## rhombohedral cesium niobium bromide CsNbBr6 (R-3)
DFT-PBE results
V/N: 39 Å³ per atom

## monoclinic F2 Fe1 O3 Zr1 (C2/c)
DFT-r2SCAN results
V/N: 12 Å³ per atom